crystal  space group  case  theory  result
Mn3Fe5Co  Imm2  -  PBEsol+DMFT  largest lasting magnetic moment of any d shell in the paramagnetic regime 1.943 μB; largest instantaneous d-electron local moment 2.686 μB
BaAg2GaGe  P4/nmm  -  PET-OMAD-S (machine-learned potential)  volume per atom 22.3 A^3/atom
(100) Al4Ni3Ti surface  I4/mmm, no. 139  d_slab = 5.8 Å  DFT (PBEsol)  magnetic moment per atom 0.00 μB/atom
CaIrSn3  I4mm  -  r2SCAN+SOC  ΔH_f -0.41 eV/atom